Simulation summary

Calculations on orthorhombic ZrS2(100) surface (Pca2_1, orthorhombic) (9.6 Å thin film) with GGA-PBEsol yield a CBM depth below vacuum of 3.1 eV. In experiments on MoS2 (P63/mmc), the electron affinity is 4 eV. Calculations on a sheet of 3R-MoS2 (2 ML) with HSE (remark: doubtful: the step to a band edge, which was taken from another method's bands, may not hold here) yield a CBM depth below vacuum of 4.0 eV. In experiments on TiO2 (rutile, P42/mnm), the electron affinity is 4 eV (single crystal, derived from Au barrier height, assuming effective mass 9 m0, Au Schottky barrier). Calculations on orthorhombic TiO2(001) surface (Pnma, orthorhombic) (18.0 Å thin film) with r²SCAN yield a CBM depth below vacuum of 3.8 eV. With GGA-PBEsol, we obtain for trirutile-type MgTa2O6(001) surface (4.6 Å thin film) a CBM depth below vacuum of 5.8 eV. With GGA-PBE, we obtain for a (0001) film of MgO (about 11 Å thick) a CBM depth below vacuum of 2.2 eV. With GGA-PBEsol, we obtain for the (010) surface of GaNbO4 (Cmmm) (13.4 Å film) a CBM depth below vacuum of 5.3 eV. Experiment gives Te (P3121) an electron affinity of 4.6 eV. With PW91+SOC, we obtain for the (0001) surface of Te (P3121) (6.0 Å film) a CBM depth below vacuum of 5.6 eV. Calculations on the (100) surface of CdZn4Te5 (I-4m2) (8.9 Å film) with GGA-PBEsol yield a CBM depth below vacuum of 3.7 eV. With GGA-PBE, we obtain for rhombohedral PtNiTe2(11-20) surface (R3m, rhombohedral) (3.9 Å thin film) a CBM depth below vacuum of 4.8 eV. As measured, TlI (Cmcm) has an electron affinity of 3 eV (p-type). Calculations on a sheet of orthorhombic TlI (Cmcm, orthorhombic) (3 ML) with LDA yield a CBM depth below vacuum of 3.2 eV. Experimentally, Ta2O5 (phase not stated) has an electron affinity of 3.3 eV. With GGA-PBE, we obtain for orthorhombic Ta2O5(110) surface (Cmmm, orthorhombic) (3.7 Å thin film) a CBM depth below vacuum of 3.9 eV. With GGA-PBEsol, we obtain for trigonal ordered AlP0.5As0.5(11-20) surface (P3m1, trigonal) (11.8 Å thin film) a CBM depth below vacuum of 4.0 eV. When HfO2 (phase not stated) is measured, the electron affinity is 2.5 eV. Calculations on the (100) surface of rutile HfO2 (P42/mnm) (12.0 Å film) with GGA-PBE yield a CBM depth below vacuum of 3.5 eV. With revPBE, we obtain for orthorhombic ordered Si0.5Ge0.5(100) surface (Pmma, orthorhombic) (4.0-Å-thick slab passivated with hydrogen) a CBM depth below vacuum of 2.8 eV. Calculations on PbSb2O6-type CaSb2O6(11-20) surface (7.9 Å thin film) with HSE06@PBE yield a CBM depth below vacuum of 5.1 eV. Calculations on a sheet of W3Se4S2 with rev-vdW-DF2 yield a CBM depth below vacuum of 3.8 eV.